[GGA-PBEsol] Cu2AlBS4 in I-4: calculated lowest direct band-gap energy E_dir = 1.802 eV
[SOGGA] Ir3Cu4Al3 in P2/m: electronic density of states near the Fermi level (within about 0.2 eV) = 0.483 states/eV per atom
[PBEsol+D3(BJ)] Na5Cl4Br in C2/m, (010) surface, 6.0 Å film: EA = 2.10 eV
[PET-MAD-S 1.6 (machine-learned potential)] HfPtPd2Te8 in P3m1, neutral Pd self-interstitial (Pd_i), 36-atom cell, from the pure elements: energy of formation = -0.20 eV
[WC] Co4NiCu2 in R3m, (11-20) surface, 4.9 Å film: electronic density of states near the Fermi level (within about 0.2 eV) = 1.117 states/eV per atom, largest local magnetic moment (spin contribution) = 1.888 μB
[HSE06 hybrid DFT] AlBN2 in Pc: cell volume per atom = 8.9 Å³/atom
[HSEsol+SOC] HfZrBi in I4mm, (110) face, 10.6 Å film: electronic density of states near the Fermi level (within about 0.2 eV) = 0.770 states/eV per atom
[PET-OMat-S (machine-learned potential)] Cs2InBiI6 in R-3 (remark: without LO-TO splitting): top zone-centre optical mode = 107 cm-1
[GGA-PBEsol] HfNbCSn in P63mc: bulk modulus = 164 GPa
[HSE06 hybrid DFT] Sr4Ag in Pm-3m, neutral Ag vacancy (V_Ag), 35-atom cell: electronic density of states near the Fermi level (within about 0.4 eV) = 0.894 states/eV per atom
[mBEEF] α-MoB2 in P6/mmm, Zr substituting for Mo, 12.5% Zr: electronic density of states near the Fermi level (within about 0.4 eV) = 0.433 states/eV per atom
[PBEsol+SOC] Pd2NiAu in P4/mmm, (110) surface, 3.9 Å film: WF = 5.29 eV
[GGA-PBEsol] TiSn2TaS8, neutral S vacancy (V_S) (next to 2 Sn and 1 Ti) in a sheet, 36-atom cell: electronic density of states near the Fermi level (within about 0.4 eV) = 0.158 states/eV per atom
[HISS] Rb2TeBr4I2 in I4/m: calculated max. energy gap near E_F = 2.498 eV, calculated gap between the highest occupied and lowest unoccupied levels = 2.498 eV
[MACE-MPA-0 (machine-learned potential)] LaPdAg2In4 in R-3m: cell volume per atom = 23.0 Å³/atom
[r2SCAN meta-GGA] NbSnPtS6 in P3m1, Cr incorporated on the Pt sublattice (Cr_Pt), 1 in 4 (remark: doubtful: it includes the strain energy of another functional's geometry): ΔE_sub = -0.52 eV
[GGA-PBEsol] Ni4S in P-421c: calculated band gap = 0.00 eV
[r2SCAN meta-GGA] ordered HgS0.1Se0.1Te0.8 in P1, P incorporated on the Te sublattice (P_Te) (site 7 of 8), 1 in 16: ΔE_sub = 0.99 eV
[OFR2] KLiZnO2 in C2/m, (110) face, 9.4 Å film (remark: doubtful: it includes the strain energy of another functional's geometry): surface formation energy = 0.99 J/m^2
[MS-B86bl] ThRh2B2C in I4/mmm, (100) face, 5.8 Å film: WF = 3.95 eV
[rVV10] MnGeCl4 in C2/m, neutral Cu interstitial, 36-atom cell, from the pure elements: energy of formation = 2.00 eV
[HSE03] CaLa2Zn3 in P4/mmm: cell volume per atom = 26.7 Å³/atom
[r2SCAN meta-GGA] MgZn3O4 in Cmcm, (010) surface, 7.8 Å film: average nearest-neighbor distance = 1.889 Å, slab thickness between the outermost nuclei = 6.835 Å, separation of the closest pair of atoms = 1.502 Å
[DFT-LDA] NiCu5 in P-3m1, (10-10) face, 8.7 Å film: WF = 4.73 eV